First-principles data

| Crystal | Symmetry | Case | Method | Remark | Result |
|---|---|---|---|---|---|
| HfGeW2O10 | Pmm2 | - | DFT (PBEsol) | - | mean distance from Ge to its 7 nearest neighbours 2.367 Å |
| C15 TaCo2 | Fd-3m | - | DFT (PBE) | - | density of states within about 0.4 eV of the Fermi level 1.447 states/eV per atom; spin polarisation near the Fermi level -14.23 %; largest spin moment on one atom 0.386 μB |
| RuCoSi₂ (ruthenium cobalt silicide) | P2₁, No. 4 | - | DFT (PBE) | - | volume 12.2 Å³/atom |
| L12 MnNi3 | Pm-3m | (111) surface, 6.2 Å film | DFT-LDA | - | density of states within about 0.2 eV of the Fermi level 1.243 states/eV per atom; spin polarisation near the Fermi level -47.08 %; largest spin moment on one atom 3.949 μB |
| CrSi2-type Ge₂Ta | - | Zn_Ge, Zn doping level: 5.56% | DFT (PBEsol) | - | density of states within about 0.4 eV of the Fermi level 0.301 states/eV per atom |
| GeN₄Sn₂ | P2₁/m, No. 11 | - | DFT (PBEsol) | - | mean electron effective mass 0.13 m_e |
| NbWMoS₆ (niobium tungsten molybdenum sulfide) | Cm, No. 8 | - | PBE+D3(BJ) | - | calculated band gap 0.00 eV |
| CoRhAl2 | P4/mmm | (110) surface, 10.4 Å film | optB88-vdW | doubtful: it includes the strain energy of another functional's geometry | surface energy 2.13 J/m2 |